compound, symmetry, functional, density of states within about 0.4 eV of the Fermi level [states/eV per atom]
orthorhombic La2ScZn3Ga4, C222, DFT-PBEsol, 0.459